Simulation summary

LAK run on MgCd4HgSe3S3 [Cm] (remark: doubtful: it includes the strain energy of another functional's geometry) finished: MgCd4HgSe6–MgCd4HgS6 mixing energy (Cm endmembers as reference) = 12.38 meV atom⁻¹